DFT results

Compound, Functional, Remark, "log10(k∞,max/s⁻¹) at 200 °C", "log10(k∞,max/s⁻¹) at 300 °C", "log10(k∞,max/s⁻¹) at 400 °C"
gas-phase reaction ZrCp(NH2)3 → ZrCp(NH2)2 + NH2, a collision-limit estimate on CCSD(T)//PBE0-D3(BJ), not checked against measurements, -24.6, -17.1, -11.9